Calculations on Ba2TiSi2O8 (P4bm) with PBEsol yield a largest transverse piezoelectric stress coefficient e$_{31}$,f of a film clamped in plane of 2.06 C m⁻².